Simulation summary

r²SCAN on HSE06 geometries run on wurtzite GaN [P63mc], F on N's site next to P on N's site, charge +1, spin 1/2, about C1 symmetry, nucleus: Ga with 4 N at 1.94 to 1.95 Å, 3.14 Å from the atom with the most spin (remark: this charge is never the stable one) finished: ⁶⁹Ga quadrupole coupling constant = 4.93 MHz, spin-up minus spin-down electron count in the atom's Voronoi cell = 0.008 electrons